The (110) surface of Pd5Ni intermetallic [P4/mmm] (7.7 Å film) was studied in DFT (LDA), where its magnetization M equals 0.31 μ_B/atom.
Within DFT-r2SCAN, the (11-20) surface of SrMnF6 [R-3m] (3.6 Å film) is found to have a magnetization M of 0.38 μ_B/atom.
The (010) surface of AgMnO2 [C2/m] (8.6 Å film) was studied in TM (remark: not the ground state), where its magnetization M equals 1.00 μ_B/atom.
RhCo2 intermetallic [P4/nmm] was studied in DFT-PBEsol, where its magnetization M equals 1.13 μ_B/atom.